First-principles data

PBE gives ordered CoGe$_{0.5}$Si$_{0.5}$ [P2$_1$] (uniaxially strained by +4.5% along [100], zero transverse strain) a mean distance to the nearest neighbour of 2.350 Å, a shortest distance from Co to its first shell of neighbours of 2.326 Å and a longest distance from Co to its first shell of neighbours of 2.915 Å.

PBE predicts that La2NiAl8 [P4/mmm] (+3.38% shear strain between [001] and [110]) has a mean distance to the nearest neighbour of 2.808 Å, a shortest distance from Al to its first shell of neighbours of 2.515 Å and a longest distance from Al to its first shell of neighbours of 3.254 Å.

PBEsol predicts that MoPt2 [Immm] (+3% shear strain between [001] and [010]) has a mean distance to the nearest neighbour of 2.708 Å, a shortest distance from Mo to its first shell of neighbours of 2.722 Å and a longest distance from Mo to its first shell of neighbours of 2.781 Å.

PBE gives Fe7Ni [Im-3m] (+3% uniaxial strain along [110], other dimensions held) a mean distance to the nearest neighbour of 2.467 Å, a shortest distance from Fe to its first shell of neighbours of 2.467 Å and a longest distance from Fe to its first shell of neighbours of 2.516 Å.

PBE+D3(BJ) predicts that ordered SnS$_{0.6}$Se$_{1.4}$ [Cm] (+1.2% [010]/[100] shear strain) has a mean distance to the nearest neighbour of 2.650 Å, a shortest distance from Sn to its first shell of neighbours of 2.599 Å and a longest distance from Sn to its first shell of neighbours of 2.744 Å.

PBE gives Cu$_2$TlTe$_2$ [I4/mmm] ((001)-plane biaxial strain: +1%, cell clamped out of plane) a mean distance to the nearest neighbour of 2.845 Å, a shortest distance from Te to its first shell of neighbours of 2.645 Å and a longest distance from Te to its first shell of neighbours of 2.645 Å.

PBEsol predicts that Rb$_2$Pd$_3$Se$_4$ [Fddd] ((001)-plane biaxial strain: +1.5%, cell clamped out of plane) has a mean distance to the nearest neighbour of 2.720 Å, a shortest distance from Se to its first shell of neighbours of 2.458 Å and a longest distance from Se to its first shell of neighbours of 2.466 Å.

PBEsol gives an ultrathin sheet of TaMoO$_4$ (-0.75% in-plane biaxial strain) a mean distance to the nearest neighbour of 2.030 Å, a height between the outermost atoms of 2.395 Å, a shortest distance from O to its first shell of neighbours of 2.028 Å and a longest distance from O to its first shell of neighbours of 2.057 Å.